gas-phase dissociative ionization e⁻ + RuCpEt → RuCp⁺ + C2H5 + 2 e⁻ by r2SCAN-D4//ωB97X-D3(BJ) (remark: not checked against measurements) => 0 K thermochemical threshold energy 8.81 eV
gas-phase reaction Rh(EtCp)(cod) + H2 → RhH(cod) + EtCpH, cod: 1,5-cyclooctadiene by r2SCAN-D4//PBE0-D3(BJ) (remark: not checked against measurements; the saddle lies below the separated products; oxidative addition wasn't searched) => apparent enthalpy barrier of the single step at 298 K, relative to infinitely separated reactants 136.4 kJ/mol
clean TiSi2(001) with the C54 structure, tricarbonyl(trimethylenemethane)ruthenium adsorbed on a full inhibitor layer of butanethiol (bound by BuSH → C4H9S* + H*; 5.1 per nm²), 1.57 nm² supercell by optB88-vdW//r2SCAN+rVV10 (remark: not checked against measurements; the slab has a lower form) => molecular ΔE_ads (negative for binding) -0.56 eV
polar orthorhombic (Pca21) HfO2 with Y on 6.25% of the cation sites and compensating vacancies on 1.56% of the O sites, stress-free, one quasi-random Hf30Y2O63 cell, single domain, axis 1 the long one and 3 along the polarization as counted from fluorite by r2SCAN+rVV10 (remark: not checked against measurements) => e33 -1.34 C/m2, e31 -1.35 C/m2, e32 -1.39 C/m2, e15 -0.19 C/m2, e24 0.60 C/m2